{"compound": "clean Si-Co-Si trilayer-terminated CoSi₂(111)", "system": "surface Co atom (bonded to 7 Si, and to Cl of the adsorbate; 0.5 Å below the adsorbate-free surface's top heavy atom; one of 2 alike) beside reacted SnCl4 (split into Cl2Sn (on Co and Si) and 2 × Cl (on Co and Si)), areal coverage of 0.91 per square nanometer", "method": "r2SCAN+rVV10", "remark": "other products may be lower", "shortest bond length Co-Si [Å]": 2.24, "longest bond length Co-Si [Å]": 2.38, "bond length Co-Cl (to the adsorbate) [Å]": 2.40}
{"compound": "cubic ordered In₀.₂₅Al₀.₇₅As", "space_group": "P4̄3m", "system": "Bi at the In position, ordered alloy", "method": "G0W0@r2SCAN + r2SCAN relaxation energies", "remark": "spin-orbit coupling matters here, and is left out; not converged with the cell's size; not checked against measurements", "transition level above valence band (+2/+1) [eV]": 0.61, "transition level above valence band (+1/0) [eV]": 1.09}
{"compound": "Ir(cyclo[CH2CHCHCHCHCH])(MeCp) adsorbed on Ir(100)", "method": "rev-vdW-DF2", "remark": "a bond is so stretched that an adsorbate may be little more than its pieces; an adsorbate's ring lies on the surface, and has nearly left its metal", "net Bader charge on the adsorbate [e]": -0.35, "work function change on adsorption (one adsorbate per 1.86 nm²) [eV]": -1.16, "highest harmonic wavenumber of the adsorbate [cm-1]": 3079}
{"compound": "amorphous Ga-Zn oxide (Ga:Zn = 5:1)", "system": "O atom (bonded to 4 Ga; to 3 Ga without the defect; 2.90 Å from the defect) at an O vacancy with one H 2.9 Å away (charge -1; as H on metal; the missing O was bonded to 3 Ga; the metals nearest to the vacant site are Ga at 1.6 Å, Ga at 1.6 Å, Ga at 2.1 Å, Ga at 3.4 Å and Ga at 3.4 Å)", "method": "HSE06 on r2SCAN geometries", "remark": "such values missed their lab check; a learned potential made the glass; metals trap two of the electrons", "quadrupole coupling C_Q of ¹⁷O [MHz]": 3.50}
{"compound": "vitreous GeSe", "system": "one N2 molecule, at one cell's bottleneck, in a ring of 8 Ge and 7 Se atoms, centred 2.31 Å from the nearest atom of the undisturbed glass, closest contact N to Ge 2.74 Å", "method": "PBE0-D3(BJ) on r2SCAN+rVV10 geometries", "remark": "not checked against measurements; a learned potential made the glass; bonds of the glass change; a lower path may be missing", "barrier to permeation (highest point of the easiest path through the glass, relative to the free gas) [eV]": 1.92, "barrier to diffusion (highest point of the easiest path through the glass, relative to the lowest site) [eV]": 1.73}
{"compound": "first transition state (TS1) in the aqueous reaction of H2O with Si(OH)₃-Ge(GeH₃)₃ (SiGe model cluster, Si-Ge bond cleavage)", "system": "3 further explicit waters, in pure water, associative path; at this point: Si-O forms", "method": "ωB97M-V/SMD//B3LYP-D4", "Si-Ge Wiberg bond order (bond to the leaving group)": 0.86, "intrinsic atomic orbital charge on the central Si [e]": 1.57, "intrinsic atomic orbital charge on the leaving Ge [e]": -0.22, "Si-O Wiberg bond order (forming bond)": 0.22}
{"compound": "wurtzite ZnO", "space_group": "P63mc", "system": "Ag on Zn's site next to interstitial H, charge +1, spin 1/2, about Cs symmetry, nucleus: Zn with 4 O at 1.96 to 2.01 Å, 3.76 Å from the atom with the most spin", "method": "PBEsol on HSE06 geometries", "remark": "sensitive to the k-mesh", "quadrupole coupling eQVzz/h of ⁶⁷Zn [MHz]": 6.19, "net spin on the atom (in its Voronoi cell) [electrons]": 0.013}
{"compound": "clean (110) face of AlSb", "system": "neutral In atom on Al's site, surface cell area 1.61 nm²", "method": "r2SCAN+rVV10", "remark": "this method missed its lab check", "segregation energy from the sixth atomic layer to the top atomic layer (negative if favourable) [eV]": -0.30, "segregation energy from the sixth atomic layer to the second atomic layer (negative if favourable) [eV]": -0.05, "segregation energy from the sixth atomic layer to the third atomic layer (negative if favourable) [eV]": -0.02, "segregation energy from the sixth atomic layer to the fourth atomic layer (negative if favourable) [eV]": 0.00}
{"compound": "alpha-quartz SiO2", "space_group": "P3221", "system": "Ge on Si's site next to Zr on Si's site, charge -1, spin 1/2, about C1 symmetry, nucleus: Si with 4 O at 1.59 to 1.64 Å, 3.08 Å from the atom with the most spin", "method": "DFT-HSE06", "remark": "a lower, rearranged state exists; the isotropic part lacks core polarization", "isotropic ²⁹Si hyperfine coupling a [MHz]": -18.7, "axial ²⁹Si hyperfine coupling b (A∥ = a + 2b) [MHz]": -2.24}
{"compound": "AlN", "system": "Ga at the Al position neighboring Zr at the Al position, charge 0, spin 1/2, about Cs symmetry, nucleus: Al with 4 N at 1.85 to 1.90 Å, 3.25 Å from the atom with the most spin, mean of 2 alike", "method": "DD-PBE0 on HSE06 geometries", "quadrupole coupling eQVzz/h of ²⁷Al [MHz]": 2.37, "net spin on the atom (in its Voronoi cell) [electrons]": 0.009}
{"compound": "vitreous InGaZnO₄", "system": "reaction In-O + NH3 → In-NH2 + H-O of one molecule with one In-O bond, at one 2.13 Å bond picked as typical, with the attacked In bonded to 5 O, and the leaving O to 1 Ga, 2 Zn and 1 In at angles of 110°, 114° and 116° to the bond, at the transition state", "method": "r2SCAN+rVV10", "remark": "a learned potential made the glass; other bonds change too", "distance from the attacked In to the leaving O [Å]": 3.70, "distance from the attacked In to the molecule's N [Å]": 2.09, "distance from the molecule's N to the transferred H [Å]": 1.42, "distance from the leaving O to the transferred H [Å]": 1.07}
{"compound": "bare (0001)-oriented ruthenium surface", "system": "C atom (bonded to 3 H and C, and to Ru of the surface) of intact adsorbed Ru(acac)3, areal coverage of 0.63 per square nanometer", "method": "RPBE ΔSCF on r2SCAN+rVV10 geometries", "remark": "not checked against measurements; partly dissociated, with a bond stretched by over 18%", "core-level C 1s binding-energy shift (relative to C bonded to 4 H in gaseous CH4, after adding the adsorbate-free surface's work function) [eV]": -1.07}
{"compound": "vacancy-compensated Eu-doped Pca2₁ HfO₂, Eu on 6.25% of cation sites and vacancies on 1.56% of O sites", "system": "unstressed, one Hf₃₀Eu₂O₆₃ SQS, uniform polarization inversion, SA-type oxygen displacement across the cation planes, Pbcm structure on the path", "method": "DFT (LDA)", "remark": "the same calculation in r2SCAN+rVV10 missed its lab check; real films switch at far lower fields", "intrinsic coercive field from the path's steepest slope (forward) [MV/cm]": 18.8, "intrinsic coercive field from the path's steepest slope (backward) [MV/cm]": 18.6}
{"compound": "rhombohedral Bi₂Te₃", "space_group": "R3̄m", "system": "N at the Te position, 6c site, nearest neighbors 3 Bi + 2 Te, mean bond length 3.36 Å, elemental reservoirs with Δμ = 0", "method": "DFT-HSE06", "remark": "not checked against measurements", "formation energy with Fermi level in mid gap [eV]": 2.93, "most stable charge with Fermi level in mid gap [e]": -1, "formation energy with Fermi level at valence band top (charge -1) [eV]": 3.36}
{"compound": "anatase TiO2 (I41/amd) with Cl on 1.56% of the O sites (9.1×10²⁰ cm⁻³)", "system": "periodic array of neutral dopants, at the undoped r2SCAN lattice, site symmetry m, no spin-orbit coupling", "method": "TASK on r2SCAN geometries", "remark": "not checked against measurements; another form is close in energy, and other methods may prefer it", "dopant scattering potential for electrons (rms matrix element times cell volume, between states 0.66 Å⁻¹ apart and 0.12 eV from the band edge) [eV Å³]": 28}
{"compound": "MgO", "system": "Sc at the Mg position neighboring a Mg monovacancy, charge +1, spin 1, about C2v symmetry, nucleus: Sc with 6 O at 2.04 to 2.18 Å, part of the defect, 4.6 Å from the atom with the most spin", "method": "DFT-HSE06", "remark": "HSE06, which gave the structure, may spread the hole too far", "net spin on the atom (in its Voronoi cell) [electrons]": 0.000}